| compound | space group | functional | remark | magnetic moment [μB per atom] |
|---|---|---|---|---|
| tetragonal Sc2KSb2 | I4/mmm, tetragonal | r2SCAN+rVV10 | the magnetic order is undecided | 0.0 |
| ZnSn(BO3)2 | R-3 | r2SCAN+rVV10 | - | 0.0 |
| rhombohedral Rb10Cs4Si4Te3F24 | R-3m, rhombohedral | r2SCAN meta-GGA | - | 0.0 |
| cubic GeSeO6Te | P2_13, cubic | r2SCAN+rVV10 | - | 0.0 |